{"formula": "amorphous InGaZnO4 of low density (5.53 g/cm³)", "case": "In atom (neighbours O at 2.10, 2.11, 2.11, 2.19 and 2.21 Å; nearest metal Ga at 3.12 Å; 5.01 Å from the defect) at an O vacancy (charge +1; the missing O was bonded to 3 In and 1 Ga; nearest metals In at 1.7 Å, Ga at 2.0 Å, In at 2.5 Å, In at 2.5 Å and Zn at 3.3 Å)", "xc": "LAK on r²SCAN geometries", "remark": "not checked against measurements; a learned potential made the glass; the isotropic part lacks core polarization; this form is never the stable one in HSE06", "isotropic part of the ¹¹⁵In hyperfine tensor [MHz]": 125, "weakest principal hyperfine coupling to the indium-115 nucleus [MHz]": 122, "A_mid(¹¹⁵In) (hyperfine principal value of intermediate magnitude) [MHz]": 122, "¹¹⁵In hyperfine interaction along the principal axis of strongest coupling [MHz]": 132}